Relaxed structures from a DFT study of Mn substituting for Ni at the coincidence interface of NiAl(110) with Si-terminated 3C-SiC(111)

They can include metastable forms and reference structures, such as a clean host or a free molecule. Learned potentials proposed many of the starting structures, and made any amorphous part.

A slab (Al60C56MnNi59Si56, net moment 6 μB), relaxed in r2SCAN with the first 48 atoms held:
232
Lattice="0 8.0993 0 -14.3177 0 0 0 0 33.24" pbc="T T F"
Si -14.271 0.016 14.029
Si -2.995 0.574 14.04
Si -0.983 2.911 14
Si -4.018 3.498 13.998
Si -13.252 5.197 14.044
Si -1.98 5.768 14.022
Si -5.034 6.35 14.031
Si -8.126 6.944 14.022
Si -6.059 1.154 14.105
Si -9.154 1.729 14.142
Si -12.248 2.318 14.051
Si -7.07 4.089 14.058
Si -10.185 4.643 14.057
Si -11.228 7.547 14.056
C -2.678 2.324 14.635
C -5.705 2.917 14.592
C -0.622 4.632 14.622
C -3.672 5.217 14.618
C -12.92 6.954 14.571
C -1.64 7.537 14.625
C -4.682 0.003 14.721
C -10.888 1.192 14.744
C -13.958 1.771 14.692
C -8.787 3.513 14.713
C -11.867 4.051 14.686
C -6.752 5.821 14.674
C -9.829 6.373 14.699
C -7.776 0.564 14.789
Al -10.721 2.905 16.445
Ni -0.546 0.825 16.458
Ni -3.714 1.017 16.47
Al -13.605 2.851 16.503
Al -2.242 3.004 16.506
Al -5.167 3.062 16.527
Ni -9.293 4.966 16.465
Al -13.447 6.874 16.506
Al -2.092 6.977 16.52
Al -7.948 3.015 16.563
Ni -12.108 4.766 16.646
Ni -0.666 4.854 16.634
Ni -3.642 5.084 16.633
Ni -6.503 5.178 16.638
Al -10.624 6.894 16.598
Al -7.863 7.052 16.592
Al -5.022 7.127 16.579
Ni -11.882 0.852 16.651
Ni -6.678 0.978 16.685
Ni -9.283 0.918 16.761
Si -3.042 0.544 6.502
Si -6.114 1.131 6.514
Si -9.178 1.706 6.527
Si -12.237 2.282 6.518
Si -0.994 2.859 6.505
Si -4.072 3.437 6.508
Si -7.138 4.016 6.524
Si -10.189 4.599 6.529
Si -13.256 5.172 6.512
Si -2.015 5.748 6.5
Si -5.09 6.333 6.505
Si -8.151 6.918 6.52
Si -11.214 7.489 6.52
Si -14.284 8.065 6.506
C -7.808 0.56 7.126
C -10.873 1.133 7.127
C -13.941 1.711 7.104
C -2.697 2.289 7.098
C -5.767 2.871 7.121
C -8.83 3.446 7.137
C -11.888 4.025 7.121
C -0.642 4.603 7.099
C -3.718 5.184 7.096
C -6.787 5.762 7.113
C -9.846 6.344 7.125
C -12.914 6.918 7.111
C -1.67 7.493 7.096
C -4.743 8.077 7.102
Si -7.803 0.567 9.029
Si -10.869 1.142 9.028
Si -13.94 1.717 9.008
Si -2.695 2.296 9.002
Si -5.763 2.876 9.024
Si -8.824 3.453 9.039
Si -11.887 4.032 9.025
Si -0.64 4.612 9.001
Si -3.713 5.192 9.001
Si -6.781 5.771 9.016
Si -9.844 6.352 9.028
Si -12.912 6.925 9.014
Si -1.666 7.501 9.001
Si -4.737 8.083 9.007
C -12.57 0.569 9.635
C -1.327 1.146 9.613
C -4.396 1.723 9.628
C -13.591 3.458 9.622
C -2.342 4.042 9.605
C -5.413 4.623 9.626
C -8.478 5.201 9.643
C -11.542 5.778 9.639
C -0.294 6.355 9.62
C -3.368 6.934 9.616
C -6.436 7.513 9.634
C -7.46 2.304 9.662
C -10.523 2.88 9.66
C -9.501 8.096 9.651
Si -9.499 0.006 11.547
Si -12.574 0.575 11.53
Si -1.327 1.154 11.507
Si -4.392 1.73 11.529
Si -13.593 3.47 11.516
Si -2.339 4.053 11.497
Si -5.405 4.628 11.521
Si -8.472 5.2 11.537
Si -11.544 5.78 11.538
Si -0.29 6.361 11.52
Si -3.358 6.941 11.515
Si -6.424 7.523 11.53
Si -7.451 2.308 11.568
Si -10.519 2.886 11.562
C -14.276 0.018 12.13
C -3.024 0.584 12.138
C -0.978 2.897 12.112
C -4.033 3.479 12.106
C -13.238 5.202 12.133
C -1.99 5.793 12.117
C -5.059 6.376 12.136
C -8.129 6.952 12.148
C -6.089 1.149 12.181
C -9.153 1.736 12.216
C -12.23 2.316 12.159
C -7.105 4.06 12.155
C -10.169 4.632 12.163
C -11.192 7.53 12.161
Al -2.14 0.928 18.43
Ni -0.651 6.975 18.448
Al -13.555 0.882 18.5
Al -5.041 0.973 18.535
Ni -0.727 2.915 18.512
Ni -6.506 3.006 18.521
Ni -3.636 2.976 18.47
Al -2.143 4.975 18.548
Ni -12.104 6.943 18.515
Ni -3.557 7.026 18.527
Ni -12.136 2.878 18.556
Ni -9.331 2.94 18.555
Al -13.572 4.924 18.565
Al -10.702 4.937 18.572
Al -7.902 4.996 18.58
Al -5.033 5.017 18.577
Ni -9.277 7.005 18.618
Ni -6.455 7.057 18.617
Al -10.704 0.899 18.681
Al -7.896 0.951 18.701
Ni -3.557 0.916 20.498
Ni -0.719 0.934 20.486
Al -2.153 2.941 20.544
Al -2.122 7.005 20.546
Ni -12.186 0.934 20.607
Ni -6.418 0.908 20.625
Al -13.61 2.938 20.567
Al -10.735 2.946 20.62
Al -5.007 2.949 20.565
Al -7.874 2.955 20.618
Ni -12.177 4.963 20.57
Ni -9.306 4.976 20.585
Ni -6.429 4.982 20.579
Ni -3.562 4.971 20.581
Ni -0.715 4.969 20.575
Al -13.598 6.996 20.555
Al -10.742 6.99 20.626
Al -4.982 7.005 20.594
Ni -9.306 0.919 20.713
Al -7.869 6.998 20.651
Al -13.637 0.922 22.587
Al -10.766 0.923 22.645
Al -4.963 0.922 22.596
Al -2.139 0.922 22.56
Ni -12.201 2.944 22.631
Ni -6.403 2.931 22.617
Ni -3.559 2.957 22.607
Ni -0.722 2.957 22.618
Al -13.604 4.975 22.607
Al -10.768 4.974 22.586
Al -7.842 4.967 22.59
Al -4.997 4.968 22.612
Al -2.138 4.972 22.601
Ni -12.205 7.013 22.622
Ni -6.401 6.997 22.648
Ni -3.555 6.984 22.625
Ni -0.72 6.986 22.604
Al -7.843 0.922 22.65
Ni -9.306 2.956 22.682
Ni -9.306 6.986 22.699
Ni -12.245 0.923 24.641
Ni -9.304 0.921 24.646
Ni -6.36 0.921 24.645
Ni -3.549 0.922 24.612
Ni -0.731 0.923 24.61
Al -7.805 2.882 24.65
Al -2.144 2.948 24.637
Al -4.983 2.961 24.642
Ni -12.136 4.964 24.632
Ni -6.469 4.98 24.632
Ni -3.567 4.975 24.631
Ni -0.713 4.965 24.632
Al -13.62 6.982 24.645
Al -2.136 6.995 24.639
Al -10.798 2.878 24.656
Al -13.621 2.958 24.65
Al -4.977 6.986 24.657
Al -10.804 7.062 24.656
Al -7.807 7.066 24.666
Mn -9.305 4.973 24.756
Ni -9.3 2.993 26.537
Ni -9.308 6.951 26.543
Ni -12.196 2.935 26.582
Ni -6.408 2.943 26.575
Ni -0.729 2.948 26.566
Ni -3.562 2.951 26.561
Ni -12.198 7.002 26.581
Ni -6.405 7.009 26.587
Ni -3.551 6.995 26.569
Ni -0.721 6.993 26.565
Al -13.622 0.921 26.763
Al -10.745 0.921 26.754
Al -7.86 0.925 26.753
Al -4.979 0.925 26.762
Al -2.141 0.923 26.753
Al -13.612 4.969 26.752
Al -4.99 4.973 26.751
Al -2.141 4.971 26.754
Al -10.826 4.97 26.903
Al -7.779 4.973 26.901

A slab (Al60C56MnNi59Si56, net moment 4.8 μB), relaxed in r2SCAN with the first 48 atoms held:
232
Lattice="0 8.0993 0 -14.3177 0 0 0 0 33.24" pbc="T T F"
Si -14.271 0.016 14.029
Si -2.995 0.574 14.04
Si -0.983 2.911 14
Si -4.018 3.498 13.998
Si -13.252 5.197 14.044
Si -1.98 5.768 14.022
Si -5.034 6.35 14.031
Si -8.126 6.944 14.022
Si -6.059 1.154 14.105
Si -9.154 1.729 14.142
Si -12.248 2.318 14.051
Si -7.07 4.089 14.058
Si -10.185 4.643 14.057
Si -11.228 7.547 14.056
C -2.678 2.324 14.635
C -5.705 2.917 14.592
C -0.622 4.632 14.622
C -3.672 5.217 14.618
C -12.92 6.954 14.571
C -1.64 7.537 14.625
C -4.682 0.003 14.721
C -10.888 1.192 14.744
C -13.958 1.771 14.692
C -8.787 3.513 14.713
C -11.867 4.051 14.686
C -6.752 5.821 14.674
C -9.829 6.373 14.699
C -7.776 0.564 14.789
Al -10.721 2.905 16.445
Ni -0.546 0.825 16.458
Ni -3.714 1.017 16.47
Al -13.605 2.851 16.503
Al -2.242 3.004 16.506
Al -5.167 3.062 16.527
Ni -9.293 4.966 16.465
Al -13.447 6.874 16.506
Al -2.092 6.977 16.52
Al -7.948 3.015 16.563
Ni -12.108 4.766 16.646
Ni -0.666 4.854 16.634
Ni -3.642 5.084 16.633
Ni -6.503 5.178 16.638
Al -10.624 6.894 16.598
Al -7.863 7.052 16.592
Al -5.022 7.127 16.579
Ni -11.882 0.852 16.651
Ni -6.678 0.978 16.685
Ni -9.283 0.918 16.761
Mn -2.712 2.324 4.699
Si -3.04 0.593 6.51
Si -6.103 1.139 6.499
Si -9.177 1.707 6.523
Si -12.244 2.28 6.522
Si -1.022 2.842 6.46
Si -4.059 3.404 6.487
Si -7.131 4.013 6.526
Si -10.19 4.599 6.526
Si -13.264 5.17 6.523
Si -2.026 5.735 6.484
Si -5.091 6.331 6.524
Si -8.152 6.918 6.518
Si -11.215 7.489 6.516
Si -14.286 8.072 6.496
C -7.802 0.562 7.113
C -10.874 1.133 7.123
C -13.947 1.713 7.1
C -5.765 2.87 7.125
C -8.829 3.446 7.133
C -11.89 4.025 7.117
C -0.648 4.595 7.084
C -3.728 5.17 7.083
C -6.789 5.763 7.113
C -9.847 6.345 7.123
C -12.918 6.919 7.104
C -1.68 7.496 7.065
C -4.734 8.078 7.089
C -2.695 2.297 7.219
Si -7.801 0.568 9.021
Si -10.87 1.141 9.026
Si -13.945 1.717 9.003
Si -5.76 2.874 9.027
Si -8.824 3.453 9.037
Si -11.889 4.032 9.024
Si -0.643 4.608 8.992
Si -3.715 5.186 8.996
Si -6.781 5.77 9.017
Si -9.845 6.352 9.025
Si -12.914 6.926 9.01
Si -1.668 7.504 8.988
Si -4.733 8.086 9.006
Si -2.693 2.3 9.051
C -12.571 0.57 9.631
C -1.323 1.139 9.628
C -4.402 1.721 9.648
C -13.593 3.458 9.619
C -2.341 4.051 9.622
C -5.414 4.623 9.626
C -8.479 5.201 9.642
C -11.543 5.779 9.636
C -0.297 6.355 9.609
C -3.367 6.932 9.608
C -6.434 7.515 9.628
C -9.499 8.097 9.646
C -7.46 2.303 9.659
C -10.523 2.88 9.657
Si -9.499 0.006 11.545
Si -12.574 0.575 11.528
Si -1.324 1.149 11.513
Si -4.396 1.728 11.538
Si -13.594 3.47 11.514
Si -2.338 4.059 11.505
Si -5.405 4.628 11.521
Si -8.473 5.2 11.536
Si -11.545 5.78 11.536
Si -0.291 6.362 11.515
Si -3.357 6.942 11.512
Si -6.424 7.523 11.528
Si -7.452 2.307 11.567
Si -10.52 2.886 11.56
C -14.273 0.015 12.133
C -3.024 0.583 12.14
C -0.978 2.896 12.114
C -4.033 3.479 12.11
C -13.239 5.202 12.13
C -1.989 5.797 12.12
C -5.059 6.377 12.134
C -8.129 6.953 12.146
C -6.093 1.148 12.185
C -9.154 1.736 12.215
C -12.231 2.316 12.158
C -7.106 4.06 12.154
C -10.17 4.632 12.162
C -11.192 7.531 12.159
Al -2.143 0.928 18.434
Ni -0.654 6.974 18.448
Al -13.559 0.883 18.499
Al -5.037 0.974 18.537
Ni -0.733 2.917 18.521
Ni -6.499 3.005 18.525
Ni -3.635 2.976 18.482
Al -2.147 4.974 18.55
Ni -12.107 6.943 18.514
Ni -3.558 7.025 18.524
Ni -12.141 2.877 18.553
Ni -9.327 2.939 18.552
Al -13.573 4.923 18.567
Al -10.7 4.936 18.57
Al -7.898 4.995 18.581
Al -5.032 5.015 18.582
Ni -9.274 7.006 18.613
Ni -6.45 7.057 18.613
Al -10.706 0.899 18.676
Al -7.891 0.951 18.698
Ni -3.56 0.908 20.508
Ni -0.723 0.934 20.487
Al -2.121 7.004 20.544
Ni -12.187 0.934 20.599
Ni -6.413 0.911 20.623
Al -13.615 2.937 20.573
Al -10.736 2.948 20.605
Al -4.999 2.949 20.59
Al -2.163 2.939 20.567
Al -7.862 2.957 20.617
Ni -12.173 4.961 20.572
Ni -9.303 4.974 20.583
Ni -6.429 4.979 20.589
Ni -3.564 4.976 20.593
Ni -0.719 4.965 20.574
Al -13.596 6.995 20.552
Al -10.742 6.986 20.614
Al -7.865 6.995 20.641
Al -4.987 7.004 20.595
Ni -9.303 0.92 20.69
Al -13.626 0.924 22.579
Al -10.76 0.922 22.631
Al -7.849 0.925 22.639
Al -4.974 0.924 22.607
Al -2.139 0.923 22.567
Ni -12.182 2.948 22.621
Ni -9.311 2.935 22.628
Ni -0.736 2.952 22.645
Al -13.602 4.972 22.591
Al -10.741 4.975 22.603
Al -7.868 4.966 22.609
Al -4.998 4.966 22.616
Al -2.137 4.971 22.607
Ni -12.188 7.007 22.622
Ni -6.42 6.993 22.646
Ni -3.557 6.989 22.62
Ni -0.712 6.991 22.594
Ni -6.398 2.938 22.654
Ni -3.559 2.955 22.683
Ni -9.308 7.008 22.654
Ni -12.187 0.921 24.623
Ni -9.31 0.918 24.631
Ni -6.423 0.936 24.625
Ni -3.554 0.901 24.61
Ni -0.714 0.941 24.595
Al -13.585 2.946 24.62
Al -10.741 2.948 24.629
Al -7.886 2.949 24.623
Ni -0.704 4.949 24.614
Ni -12.174 4.969 24.612
Ni -9.309 4.976 24.61
Ni -6.436 4.961 24.613
Ni -3.564 4.995 24.627
Al -13.608 6.994 24.625
Al -10.748 6.994 24.64
Al -7.865 6.995 24.648
Al -5.001 6.998 24.648
Al -2.121 6.995 24.633
Al -2.175 2.947 24.749
Al -4.96 2.948 24.75
Ni -9.329 2.943 26.546
Ni -6.539 2.948 26.541
Ni -0.605 2.947 26.545
Ni -12.171 6.996 26.547
Ni -9.316 6.999 26.55
Ni -0.665 6.992 26.548
Ni -12.145 2.942 26.551
Ni -6.471 7.001 26.557
Ni -3.559 6.995 26.572
Al -10.742 0.917 26.747
Al -5.034 0.909 26.69
Al -2.092 0.908 26.689
Al -10.736 4.974 26.741
Al -5.047 4.986 26.689
Al -2.095 4.983 26.688
Al -13.584 0.918 26.761
Al -7.888 0.92 26.756
Al -13.572 4.972 26.756
Al -7.895 4.974 26.751

A slab (Al60C56MnNi59Si56, net moment 17.7 μB), relaxed in r2SCAN with the first 48 atoms held:
232
Lattice="0 8.0993 0 -14.3177 0 0 0 0 33.24" pbc="T T F"
Si -14.271 0.016 14.029
Si -2.995 0.574 14.04
Si -0.983 2.911 14
Si -4.018 3.498 13.998
Si -13.252 5.197 14.044
Si -1.98 5.768 14.022
Si -5.034 6.35 14.031
Si -8.126 6.944 14.022
Si -6.059 1.154 14.105
Si -9.154 1.729 14.142
Si -12.248 2.318 14.051
Si -7.07 4.089 14.058
Si -10.185 4.643 14.057
Si -11.228 7.547 14.056
C -2.678 2.324 14.635
C -5.705 2.917 14.592
C -0.622 4.632 14.622
C -3.672 5.217 14.618
C -12.92 6.954 14.571
C -1.64 7.537 14.625
C -4.682 0.003 14.721
C -10.888 1.192 14.744
C -13.958 1.771 14.692
C -8.787 3.513 14.713
C -11.867 4.051 14.686
C -6.752 5.821 14.674
C -9.829 6.373 14.699
C -7.776 0.564 14.789
Al -10.721 2.905 16.445
Ni -0.546 0.825 16.458
Ni -3.714 1.017 16.47
Al -13.605 2.851 16.503
Al -2.242 3.004 16.506
Al -5.167 3.062 16.527
Ni -9.293 4.966 16.465
Al -13.447 6.874 16.506
Al -2.092 6.977 16.52
Al -7.948 3.015 16.563
Ni -12.108 4.766 16.646
Ni -0.666 4.854 16.634
Ni -3.642 5.084 16.633
Ni -6.503 5.178 16.638
Al -10.624 6.894 16.598
Al -7.863 7.052 16.592
Al -5.022 7.127 16.579
Ni -11.882 0.852 16.651
Ni -6.678 0.978 16.685
Ni -9.283 0.918 16.761
Si -3.042 0.544 6.5
Si -6.113 1.128 6.512
Si -9.175 1.709 6.521
Si -12.237 2.284 6.515
Si -0.993 2.858 6.503
Si -4.07 3.438 6.506
Si -7.136 4.019 6.519
Si -10.193 4.599 6.524
Si -13.256 5.174 6.51
Si -2.016 5.751 6.498
Si -5.09 6.333 6.503
Si -8.154 6.916 6.517
Si -11.215 7.493 6.516
Si -14.284 8.065 6.504
C -7.809 0.559 7.125
C -10.873 1.136 7.125
C -13.941 1.709 7.106
C -2.697 2.289 7.099
C -5.767 2.87 7.12
C -8.83 3.449 7.134
C -11.891 4.026 7.123
C -0.644 4.603 7.098
C -3.719 5.183 7.098
C -6.787 5.764 7.114
C -9.85 6.344 7.125
C -12.915 6.918 7.112
C -1.67 7.495 7.097
C -4.742 8.076 7.104
Si -7.803 0.566 9.028
Si -10.869 1.142 9.027
Si -13.94 1.716 9.009
Si -2.695 2.296 9.003
Si -5.763 2.876 9.024
Si -8.824 3.454 9.037
Si -11.888 4.032 9.027
Si -0.64 4.611 9.002
Si -3.714 5.191 9.002
Si -6.781 5.772 9.017
Si -9.845 6.351 9.027
Si -12.912 6.924 9.015
Si -1.667 7.501 9.002
Si -4.737 8.082 9.008
C -12.569 0.569 9.634
C -1.327 1.146 9.613
C -4.396 1.723 9.628
C -13.592 3.458 9.622
C -2.342 4.041 9.605
C -5.414 4.623 9.625
C -8.479 5.202 9.642
C -11.542 5.778 9.64
C -0.294 6.355 9.62
C -3.367 6.934 9.616
C -6.436 7.514 9.634
C -9.501 8.096 9.649
C -7.46 2.304 9.66
C -10.522 2.881 9.658
Si -9.499 0.006 11.547
Si -12.573 0.575 11.53
Si -1.327 1.154 11.508
Si -4.392 1.73 11.529
Si -13.593 3.47 11.517
Si -2.339 4.053 11.498
Si -5.406 4.628 11.521
Si -8.472 5.2 11.536
Si -11.544 5.78 11.538
Si -0.29 6.361 11.52
Si -3.358 6.941 11.515
Si -6.425 7.523 11.53
Si -7.451 2.308 11.567
Si -10.519 2.886 11.561
C -14.276 0.018 12.129
C -3.024 0.584 12.137
C -0.978 2.897 12.111
C -4.033 3.479 12.106
C -13.239 5.202 12.132
C -1.99 5.793 12.116
C -5.059 6.376 12.135
C -8.129 6.953 12.147
C -6.089 1.149 12.18
C -9.153 1.736 12.214
C -12.23 2.316 12.158
C -7.105 4.06 12.154
C -10.169 4.632 12.162
C -11.192 7.531 12.16
Al -2.143 0.928 18.435
Ni -0.654 6.975 18.447
Al -13.558 0.882 18.499
Al -5.038 0.973 18.537
Ni -0.73 2.916 18.519
Ni -6.501 3.005 18.523
Ni -3.636 2.976 18.478
Al -2.145 4.974 18.55
Ni -12.106 6.942 18.51
Ni -3.558 7.025 18.527
Ni -12.139 2.877 18.558
Ni -9.328 2.937 18.556
Al -13.573 4.923 18.567
Al -10.7 4.935 18.57
Al -7.899 4.994 18.581
Al -5.033 5.016 18.582
Ni -9.274 7.005 18.61
Ni -6.451 7.057 18.613
Al -10.705 0.899 18.676
Al -7.891 0.95 18.698
Ni -3.561 0.913 20.509
Ni -0.721 0.932 20.49
Al -2.124 7.004 20.546
Ni -12.186 0.934 20.601
Ni -6.415 0.908 20.626
Al -13.61 2.937 20.573
Al -10.737 2.947 20.616
Al -5.008 2.948 20.58
Al -2.156 2.938 20.557
Al -7.868 2.956 20.615
Ni -12.171 4.96 20.573
Ni -9.305 4.973 20.585
Ni -6.431 4.98 20.591
Ni -3.565 4.971 20.59
Ni -0.718 4.966 20.576
Al -13.596 6.994 20.551
Al -10.742 6.985 20.607
Al -7.865 6.994 20.64
Al -4.985 7.004 20.596
Ni -9.304 0.92 20.692
Al -13.625 0.921 22.584
Al -10.759 0.924 22.634
Al -7.85 0.922 22.643
Al -4.973 0.921 22.611
Al -2.141 0.92 22.573
Ni -12.192 2.946 22.64
Ni -9.3 2.933 22.645
Ni -6.418 2.936 22.641
Ni -3.56 2.951 22.63
Ni -0.718 2.951 22.635
Al -13.601 4.971 22.594
Al -10.741 4.969 22.605
Al -7.869 4.965 22.613
Al -4.995 4.965 22.62
Al -2.141 4.969 22.611
Ni -12.182 7.005 22.606
Ni -9.316 7.006 22.64
Ni -6.413 6.991 22.643
Ni -3.557 6.986 22.626
Ni -0.72 6.989 22.59
Ni -12.186 0.929 24.623
Ni -9.31 0.925 24.634
Ni -6.428 0.923 24.633
Ni -3.557 0.92 24.641
Ni -0.709 0.928 24.603
Al -10.742 2.946 24.64
Ni -12.173 4.957 24.614
Ni -9.31 4.963 24.611
Ni -6.44 4.97 24.62
Ni -0.7 4.959 24.621
Al -13.587 6.993 24.6
Al -10.748 6.991 24.634
Al -7.887 6.992 24.623
Al -2.12 6.994 24.637
Al -13.614 2.944 24.669
Al -7.856 2.946 24.67
Al -4.987 2.946 24.661
Al -2.149 2.945 24.659
Ni -3.564 4.971 24.66
Al -5.004 6.995 24.653
Ni -12.166 6.995 26.543
Ni -9.32 6.998 26.547
Ni -6.547 6.999 26.541
Ni -0.595 6.995 26.529
Ni -12.15 2.942 26.564
Ni -9.326 2.942 26.558
Ni -6.368 2.946 26.595
Ni -0.776 2.947 26.599
Ni -3.559 6.992 26.557
Al -5.073 0.81 26.746
Al -2.058 0.812 26.739
Al -10.743 0.914 26.749
Al -7.891 0.942 26.749
Al -13.57 4.949 26.748
Al -10.737 4.975 26.744
Al -7.898 4.95 26.742
Al -5.088 5.083 26.743
Al -2.054 5.082 26.741
Al -13.581 0.942 26.751
Mn -3.571 2.951 26.978

A slab (Al60C56MnNi59Si56, net moment 14.6 μB), relaxed in r2SCAN with the first 48 atoms held:
232
Lattice="0 8.0993 0 -14.3177 0 0 0 0 33.24" pbc="T T F"
Si -14.271 0.016 14.029
Si -2.995 0.574 14.04
Si -0.983 2.911 14
Si -4.018 3.498 13.998
Si -13.252 5.197 14.044
Si -1.98 5.768 14.022
Si -5.034 6.35 14.031
Si -8.126 6.944 14.022
Si -6.059 1.154 14.105
Si -9.154 1.729 14.142
Si -12.248 2.318 14.051
Si -7.07 4.089 14.058
Si -10.185 4.643 14.057
Si -11.228 7.547 14.056
C -2.678 2.324 14.635
C -5.705 2.917 14.592
C -0.622 4.632 14.622
C -3.672 5.217 14.618
C -12.92 6.954 14.571
C -1.64 7.537 14.625
C -4.682 0.003 14.721
C -10.888 1.192 14.744
C -13.958 1.771 14.692
C -8.787 3.513 14.713
C -11.867 4.051 14.686
C -6.752 5.821 14.674
C -9.829 6.373 14.699
C -7.776 0.564 14.789
Al -10.721 2.905 16.445
Ni -0.546 0.825 16.458
Ni -3.714 1.017 16.47
Al -13.605 2.851 16.503
Al -2.242 3.004 16.506
Al -5.167 3.062 16.527
Ni -9.293 4.966 16.465
Al -13.447 6.874 16.506
Al -2.092 6.977 16.52
Al -7.948 3.015 16.563
Ni -12.108 4.766 16.646
Ni -0.666 4.854 16.634
Ni -3.642 5.084 16.633
Ni -6.503 5.178 16.638
Al -10.624 6.894 16.598
Al -7.863 7.052 16.592
Al -5.022 7.127 16.579
Ni -11.882 0.852 16.651
Ni -6.678 0.978 16.685
Ni -9.283 0.918 16.761
Mn -2.696 2.315 4.69
Si -3.036 0.598 6.501
Si -6.116 1.132 6.505
Si -9.176 1.708 6.523
Si -12.243 2.28 6.52
Si -1.022 2.84 6.464
Si -4.051 3.404 6.477
Si -7.134 4.015 6.523
Si -10.194 4.598 6.527
Si -13.262 5.171 6.518
Si -2.017 5.738 6.498
Si -5.088 6.332 6.512
Si -8.156 6.916 6.518
Si -11.216 7.492 6.518
Si -14.284 8.071 6.496
C -7.809 0.558 7.121
C -10.874 1.135 7.125
C -13.946 1.712 7.1
C -5.764 2.869 7.112
C -8.83 3.448 7.134
C -11.893 4.024 7.121
C -0.645 4.593 7.09
C -3.724 5.171 7.082
C -6.787 5.764 7.111
C -9.851 6.343 7.124
C -12.918 6.919 7.105
C -1.681 7.498 7.063
C -4.734 8.082 7.083
C -2.694 2.298 7.221
Si -7.802 0.566 9.026
Si -10.871 1.142 9.028
Si -13.945 1.717 9.003
Si -2.693 2.3 9.05
Si -5.759 2.874 9.019
Si -8.824 3.453 9.038
Si -11.89 4.031 9.027
Si -0.643 4.607 8.995
Si -3.714 5.186 8.993
Si -6.78 5.771 9.016
Si -9.846 6.351 9.028
Si -12.915 6.926 9.012
Si -1.671 7.505 8.989
Si -4.732 8.087 9.001
C -12.571 0.569 9.632
C -1.322 1.139 9.628
C -4.402 1.721 9.646
C -13.593 3.457 9.62
C -2.341 4.051 9.623
C -5.414 4.622 9.622
C -8.479 5.202 9.641
C -11.544 5.779 9.637
C -0.298 6.355 9.609
C -3.368 6.932 9.606
C -6.433 7.515 9.627
C -9.501 8.096 9.648
C -7.459 2.304 9.658
C -10.523 2.881 9.658
Si -9.499 0.006 11.546
Si -12.574 0.575 11.528
Si -1.324 1.149 11.513
Si -4.397 1.728 11.536
Si -13.594 3.47 11.515
Si -2.339 4.059 11.505
Si -5.405 4.627 11.519
Si -8.472 5.2 11.536
Si -11.545 5.78 11.537
Si -0.291 6.363 11.515
Si -3.358 6.943 11.511
Si -6.423 7.523 11.528
Si -7.451 2.308 11.566
Si -10.519 2.886 11.561
C -14.273 0.016 12.133
C -3.025 0.583 12.14
C -0.979 2.896 12.114
C -4.033 3.479 12.109
C -13.24 5.202 12.13
C -1.989 5.798 12.12
C -5.059 6.376 12.133
C -8.129 6.952 12.146
C -6.093 1.148 12.185
C -9.154 1.736 12.214
C -12.23 2.316 12.158
C -7.105 4.06 12.153
C -10.17 4.632 12.161
C -11.192 7.531 12.159
Al -2.143 0.928 18.435
Ni -0.654 6.974 18.448
Al -13.559 0.882 18.499
Al -5.037 0.974 18.537
Ni -0.733 2.917 18.52
Ni -6.499 3.005 18.524
Ni -3.636 2.976 18.482
Ni -12.107 6.943 18.514
Ni -3.558 7.025 18.525
Ni -12.14 2.877 18.553
Ni -9.327 2.939 18.551
Al -13.573 4.923 18.567
Al -10.7 4.936 18.571
Al -7.898 4.995 18.582
Al -5.032 5.015 18.583
Al -2.147 4.974 18.55
Ni -9.274 7.006 18.614
Ni -6.45 7.057 18.613
Al -10.705 0.899 18.676
Al -7.891 0.951 18.698
Ni -3.56 0.908 20.51
Ni -0.723 0.935 20.488
Al -2.121 7.004 20.545
Ni -12.187 0.934 20.599
Ni -6.413 0.911 20.624
Al -13.615 2.937 20.573
Al -10.736 2.947 20.605
Al -4.999 2.948 20.591
Al -2.163 2.939 20.567
Al -7.863 2.957 20.618
Ni -12.173 4.961 20.573
Ni -9.303 4.974 20.584
Ni -6.429 4.979 20.59
Ni -3.564 4.976 20.594
Ni -0.719 4.965 20.575
Al -13.596 6.995 20.554
Al -10.742 6.986 20.615
Al -7.865 6.995 20.642
Al -4.987 7.004 20.596
Ni -9.303 0.92 20.691
Al -13.626 0.923 22.58
Al -10.76 0.922 22.633
Al -7.849 0.925 22.64
Al -4.974 0.924 22.608
Al -2.138 0.922 22.568
Ni -12.182 2.948 22.622
Ni -9.311 2.935 22.63
Ni -0.735 2.952 22.645
Al -13.602 4.972 22.592
Al -10.741 4.974 22.604
Al -7.868 4.966 22.61
Al -4.998 4.966 22.617
Al -2.137 4.97 22.608
Ni -12.188 7.007 22.624
Ni -6.419 6.992 22.648
Ni -3.557 6.988 22.622
Ni -0.712 6.991 22.597
Ni -6.398 2.938 22.654
Ni -3.559 2.955 22.683
Ni -9.308 7.008 22.655
Ni -12.188 0.92 24.624
Ni -9.309 0.917 24.633
Ni -6.423 0.936 24.626
Ni -3.554 0.901 24.611
Ni -0.715 0.941 24.596
Al -13.585 2.946 24.622
Al -10.741 2.948 24.631
Al -7.886 2.948 24.624
Ni -0.704 4.948 24.616
Ni -12.174 4.968 24.613
Ni -9.308 4.975 24.611
Ni -6.436 4.96 24.615
Ni -3.564 4.995 24.628
Al -13.609 6.994 24.628
Al -10.748 6.994 24.642
Al -7.864 6.995 24.649
Al -2.121 6.995 24.635
Al -2.175 2.947 24.75
Al -5.001 6.997 24.651
Al -4.96 2.948 24.752
Ni -9.329 2.942 26.548
Ni -6.539 2.948 26.543
Ni -0.605 2.946 26.547
Ni -12.145 2.942 26.553
Ni -12.172 6.995 26.55
Ni -9.314 6.999 26.552
Ni -6.473 7 26.56
Ni -3.557 6.994 26.576
Ni -0.666 6.992 26.551
Al -10.741 0.917 26.748
Al -5.033 0.908 26.691
Al -2.092 0.908 26.69
Al -10.736 4.974 26.742
Al -5.047 4.985 26.69
Al -2.095 4.982 26.69
Al -13.584 0.918 26.762
Al -7.888 0.92 26.759
Al -13.572 4.971 26.758
Al -7.895 4.973 26.753
